Simulation summary

Crystal; Symmetry; Method; Result
Ta₄Nb₇; P1̄; r2SCAN meta-GGA; "DOS(E_F) (with SOC) 1.34 per eV per atom; cohesive energy including spin-orbit coupling 6.78 eV atom⁻¹"
Mn₂Rh₃Sn; Cmmm; r2SCAN meta-GGA; DOS(E_F) (with SOC) 0.20 per eV per atom
Hf₂ZrSb; Cmcm; r2SCAN meta-GGA; DOS(E_F) (with SOC) 0.52 per eV per atom
CuSn2S4; Fd-3m; r2SCAN meta-GGA; DOS(E_F) (with SOC) 0.41 per eV per atom
NaMnI₄; C2/m; r2SCAN+U+rVV10; DOS(E_F) (with SOC) 0.63 per eV per atom
Sc₆AgAu₅; Cmmm; r2SCAN meta-GGA; DOS(E_F) (with SOC) 0.67 per eV per atom
Ti₃NiIr₂GaAl₂; Amm2; r2SCAN meta-GGA; DOS(E_F) (with SOC) 0.19 per eV per atom
LaNi₂Au; Pmma; r2SCAN meta-GGA; DOS(E_F) (with SOC) 0.48 per eV per atom